1. CrSi2 in I4/mmm, No. 139: r2SCAN (remark: doubtful) average DOS within approximately ±0.2 eV of the Fermi level 0.058 states/eV per atom